Simulation summary

Crystal	Functional	Remark	Result
a-HfSiOx (Hf:Si = 78:22)	DFT-r2SCAN	a learned potential made the glass	static dielectric constant 14.6
amorphous silicon-carbon-nitrogen (45 at.% Si, 39 at.% C and 16 at.% N, ρ = 2.355 g/cm³)	DFT-r2SCAN	a learned potential made the glass	static dielectric constant 9.84
amorphous Si72B11Al10La7 oxynitride with 38% N	r2SCAN with HSE06's shift	a learned potential made the glass	refractive index at 633 nm 1.747
amorphous Ge34Se33Te33	r2SCAN with HSE06's shift	a learned potential made the glass	refractive index at 1550 nm 3.365
a-In0.74Ge0.13Sn0.13O1.63	r2SCAN+rVV10	a learned potential made the glass	density (d) 6.621 g cm⁻³; modulus of elasticity in tension 111 GPa; average cation CN 5.59; average nearest-neighbor bond length 2.109 Å; ΔEf -1.78 eV/atom
amorphous boron silicon oxynitride (B0.5Si0.5O0.786N0.643)	DFT-r2SCAN	a learned potential made the glass	static dielectric constant 4.86
a-Zn0.66Ga0.17Ge0.17O1.26	r2SCAN+rVV10	a learned potential made the glass	density (d) 5.332 g cm⁻³; modulus of elasticity in tension 91.0 GPa; average cation CN 4.31; average nearest-neighbor bond length 1.937 Å; ΔEf -1.69 eV/atom
a-Al0.56Sc0.28Hf0.16O1.58	r2SCAN+rVV10	a learned potential made the glass	density (d) 4.617 g cm⁻³; modulus of elasticity in tension 153 GPa; average cation CN 5.22; average nearest-neighbor bond length 1.962 Å; ΔEf -3.48 eV/atom
a-Se0.67S0.24Ge0.09	r2SCAN with HSE06's shift	a learned potential made the glass	refractive index at 1550 nm 2.406
a-Al0.47Hf0.36La0.17O1.68	DFT-r2SCAN	a learned potential made the glass	static dielectric constant 14.7
a-Zn0.65Ga0.19Sn0.16O1.26	r2SCAN+rVV10	a learned potential made the glass	density (d) 5.611 g cm⁻³; modulus of elasticity in tension 95.6 GPa; average cation CN 4.51; average nearest-neighbor bond length 1.979 Å; ΔEf -1.68 eV/atom
amorphous Si84Sr16 oxynitride with 73% N	r2SCAN with HSE06's shift	a learned potential made the glass	computed optical band gap (Tauc) 4.48 eV; refractive index at 633 nm 1.886
a-Ta0.59Sr0.18Zr0.18Si0.05O2.11	r2SCAN+rVV10	a learned potential made the glass	density (d) 6.552 g cm⁻³; modulus of elasticity in tension 84.7 GPa; average cation CN 6.09; average nearest-neighbor bond length 2.135 Å; ΔEf -3.21 eV/atom
a-ZrTeOx (Zr:Te = 38:62)	r2SCAN with HSE06's shift	a learned potential made the glass	computed optical band gap (Tauc) 3.66 eV; refractive index at 633 nm 2.081
a-Zn0.57Mg0.2Ga0.14Al0.09O1.12	r2SCAN with HSE06's shift	a learned potential made the glass	refractive index at 633 nm 1.891
amorphous Ge29Si24Te31Se16	r2SCAN with HSE06's shift	a learned potential made the glass; this method failed a lab check: Tauc gap, between like materials	computed optical band gap (Tauc) 0.825 eV
a-Te0.9As0.05Se0.05	r2SCAN+rVV10	a learned potential made the glass	density (d) 5.625 g cm⁻³; modulus of elasticity in tension 18.0 GPa; average nearest-neighbor bond length 2.813 Å; ΔEf 0.121 eV/atom
a-Si0.84P0.09B0.07Ox	r2SCAN with HSE06's shift	a learned potential made the glass	computed optical band gap (Tauc) 7.74 eV; refractive index at 633 nm 1.466
amorphous As45Se35S20	r2SCAN+rVV10	a learned potential made the glass	density (d) 4.015 g cm⁻³; modulus of elasticity in tension 16.0 GPa; average atomic coordination 2.45; average nearest-neighbor bond length 2.387 Å; ΔEf -0.0374 eV/atom
amorphous aluminum strontium silicon oxynitride (Al0.72Sr0.17Si0.11O1.033N0.291)	r2SCAN+rVV10	a learned potential made the glass	density (d) 3.378 g cm⁻³; modulus of elasticity in tension 127 GPa; average cation CN 4.71; average nearest-neighbor bond length 2.015 Å; ΔEf -2.77 eV/atom
a-Hf0.59La0.22Ti0.19O1.89	DFT-r2SCAN	a learned potential made the glass	static dielectric constant 20.9
a-Te0.533Ge0.18Se0.117Si0.11As0.06	r2SCAN+D3	a learned potential made the glass	formation energy E_f -0.00991 eV/atom
a-CH (atomic ratio C:H = 78:22, ρ = 2.063 g/cm³)	r2SCAN+rVV10	a learned potential made the glass	modulus of elasticity in tension 210 GPa; average atomic coordination 3.22; average nearest-neighbor bond length 1.451 Å; ΔEf 0.349 eV/atom; pressure (p) 2.0 GPa
a-La0.65Zr0.18Al0.17O1.59	DFT-r2SCAN	a learned potential made the glass	static dielectric constant 23.5